According to r²SCAN, Mg2Ir5GaSi2 [P4/mbm] has a reflectance (450 nm) of 47 %, a reflectance (550 nm) of 55 %, a reflectance (633 nm) of 56 % and a reflectance (650 nm) of 56 %.
According to r²SCAN, Mg3Rh2Pt [Cmmm] has a reflectance (450 nm) of 56 %, a reflectance (550 nm) of 61 %, a reflectance (633 nm) of 63 % and a reflectance (650 nm) of 63 %.